Simulation summary

formula & method & result \\
\hline
oxygen on a monolayer of Al on Ta(110) & HSE06 & E$_{ads}$(O) at 1/4 ML -4.57 eV; Φ(1/4 ML) − Φ(clean) -0.16 eV \\
O adlayer on a monolayer W film on the Mo(110) substrate & PET-MAD (a learned potential) & E$_{ads}$(O) at 1/4 ML -4.88 eV; O adsorption energy (θ = 1/4 → 1/2 ML) -5.04 eV; oxygen adsorption energy for the coverage step from 1/2 to 1 ML -4.40 eV; wavenumber of the perpendicular mode of adsorbed O at 1/4 ML 507 cm-1 \\